Calculated properties

PBEsol on HSE06 geometries gives a F-on-C substitution next to a vanadium-on-Si substitution in 4H-SiC (4H polytype, charge +1, spin 3/2, on the hexagonal site of C and the quasi-cubic site of Si, about C1 symmetry, nucleus: Si with 4 C at 1.87 to 1.89 Å, 5.31 Å from the atom with the most spin) (remark: this charge is never the stable one; a state with opposed spins is lower; the ground state is unsure; the isotropic part lacks core polarization) an isotropic hyperfine constant a(²⁹Si) of -14.5 MHz and an anisotropic ²⁹Si hyperfine constant b (A∥ = a + 2b) of -1.10 MHz.